* monoclinic Ga7SbSe20 in Cm, No. 8: G0W0 with spin-orbit coupling theoretical energy gap 1.62 eV
* orthorhombic Sr-Cu-Ga compound SrCu3Ga2 in Cmcm, No. 63: r2SCAN formation energy -0.26 eV atom⁻¹
* orthorhombic Li-Zn-Ga compound LiZn3Ga in Cmcm, No. 63: r2SCAN+rVV10 formation energy -0.13 eV atom⁻¹
* tetragonal calcium lead telluride (CaPbTe2) in I41/amd, No. 141: r2SCAN+rVV10 effective static dielectric constant seen by a point charge 41.4
* PbBi2Se4 in R-3m: HSE06+D3 theoretical minimum direct band gap 0.70 eV, theoretical Eg (with SOC) 0.00 eV, ρ 8.12 g cm⁻³, E_compound − E_competing phases 1 meV per atom; vs experiment: band gap 0.32 eV
* YFeSi2 in P21/m: r2SCAN magnetization M 0.00 μ_B/atom
* spinel ZnGa2O4: r2SCAN+U formation energy -2.10 eV atom⁻¹
* hexagonal zirconium nickel antimonide (Zr5NiSb3) in P63/mcm, No. 193: r2SCAN incompressibility 124 GPa
* orthorhombic nickel germanide (NiGe2) in Cmce, No. 64: r2SCAN incompressibility 124 GPa
* orthorhombic hafnium titanium germanide (HfTi2Ge) in Cmcm, No. 63, (111) surface plane: PBEsol work function 3.78 eV
* orthorhombic YRu2SiC (112) surface in Cmcm, No. 63: r2SCAN+rVV10 work function 4.19 eV
* orthorhombic Rb-Na-Au compound Rb2NaAu2 in Immm, No. 71: r2SCAN incompressibility 12 GPa
* orthorhombic Nd-Ni-Al compound NdNi4Al in Cmmm, No. 65: r2SCAN V/N 14.3 Å^3/atom
* hexagonal Sc-Cu-Al compound Sc2CuAl3 in P63/mmc, No. 194: r2SCAN area-weighted mean surface energy from the Wulff construction 1.54 J/m2, surface area fraction of the dominant form on the equilibrium crystal shape 31 %, flatness of the equilibrium crystal shape 1, elongation of the equilibrium crystal habit 1.09, sphericity of the equilibrium crystal shape 0.98, ΔEf (5 nm particle) -0.311 eV atom⁻¹
* tetragonal Tl2NbOF5 in I4mm, No. 107: HSE06+D3 V/N 20.9 Å^3/atom
* beta-NaFeO2-type MgSiN2 (010) surface: the study of adsorption in HSE06 (starting from r2SCAN's structures) oxygen adsorption energy calculated with the HSE06 hybrid functional 1.65 eV, oxygen adsorption energy minus sulfur adsorption energy with the HSE06 hybrid functional 1.977 eV
* orthorhombic hafnium titanium carbide (HfTi3C4) in Cmmm, No. 65: r2SCAN V/N 10.8 Å^3/atom
* rhombohedral Ge3As2Se6 in R-3m, No. 166: HSE06 theoretical energy gap 0.53 eV
* tetragonal mercury cadmium telluride (HgCd3Te4) in I-42m, No. 121, (001) surface plane: r2SCAN surface energy γ 0.34 J/m2
* Ge2TeSe in Pm, neutral Te vacancy, Te-rich: r2SCAN+rVV10 defect formation enthalpy ΔHf 2.07 eV
* pyrite-type CdSe2 (100) surface: r2SCAN (remark: on (100), next to Se) activation barrier Ea for dissociative adsorption of H2(g) calculated with the r2SCAN functional 1.105 eV, dissociative chemisorption energy of H2 with fragments on neighbouring sites at the r²SCAN level 0.93 eV, r2SCAN TS energy for H2 dissociation relative to the gas-phase molecule and clean surface 1.11 eV
* hexagonal Sc-Cu-Al compound ScCu3Al2 in P63/mmc, No. 194: r2SCAN, from the Fermi surface mean free-carrier plasma frequency ωpl 4.73 eV
* orthorhombic BiSbSe3 in Pnma, Sb on Se's site: the study of a defect in HSE06 (with r2SCAN+rVV10's lattice and size correction) EC − ED (HSE06) 0.73 eV, HSE06 defect acceptor level above the VBM 0.70 eV, HSE06 trap depth of the deepest defect level, relative to the nearest band edge 0.70 eV
* rhombohedral scandium titanium nitride (ScTiN2) in R-3m, No. 166: PBEsol theoretical energy gap 0.00 eV